DFT results

Fr3KCl4 (Cmmm) by HSE06 hybrid DFT -> computed band gap 5.46 eV
(110) Sc5SiS4 surface (I4/m), film 11.6 angstroms in thickness by HSE12s -> computed band gap 0.00 eV
Zr3Au2Zn4 (C2/m) by HISS -> computed band gap 0.00 eV
(100) TiMoCu surface (P4/nmm), film 6.2 angstroms in thickness by HSE06 hybrid DFT -> computed band gap 0.00 eV
SnGeTe3 (Ima2) by r2SCAN meta-GGA -> computed band gap 0.00 eV
BaPd2InGe (P4/nmm), (100) surface, 4.5 Å film by r²SCAN+D3(BJ)-ATM -> computed band gap 0.00 eV
(100) HfRhPtIn surface (I-4m2), film 4.2 angstroms in thickness by HSEsol+SOC -> computed band gap 0.00 eV
SnTeS4 (P2/m), 2D sheet, 2L by HSE12s -> computed band gap 1.30 eV